When the ledge along [1̄11] on the (211)-oriented surface of tungsten (Im3̄m, #229) (vicinal model: unreconstructed (312), single-height steps, terrace width = 6.7 Å) is calculated with PBEsol (remark: such dipoles came out smaller than the few measured ones), the step dipole moment per repeat unit (positive when it reduces the work function) is -0.048 D.